Calculated properties

## lithium metagermanate (Li2GeO3) (#15)
PBEsol results
magnetization M: 0.00 μ_B/atom

## Rh2La3O7 (#36)
r²SCAN results
theoretical density: 7.34 g cm⁻³
decomposition energy ΔE_d (compound minus competing phases): 99 meV/atom
cohesive energy per atom: 6.13 eV/atom
D(E_F): 0.13 per eV per atom